DFT results

barium metaantimonate [P-31m]
functional: DFT (PBE)
mass density: 5.39 g/cm³
energy above the convex hull of competing phases: -179 meV atom⁻¹
E_coh: 4.75 eV atom⁻¹

Fe(OH)Cl2·H2O [P-1]
functional: r2SCAN+rVV10
largest local moment: 3.83 μB
magnetization: 0.00 T
energy advantage of parallel spin alignment over the best alternative arrangement: -24 meV per magnetic atom

ThCs3O3I [P6_3/m]
functional: DFT (r2SCAN)
cell volume per atom: 36.8 Å³/atom

Ta3Zr5N4 [P4/mmm]
functional: DFT (r2SCAN)
cell volume per atom: 14.8 Å³/atom